r2SCAN predicts that FeRh2Cu2 (R-3m) has a perceptual lightness L* of 83, a color coordinate a* of -2, a b* of 0.00 and a chroma C* of 2.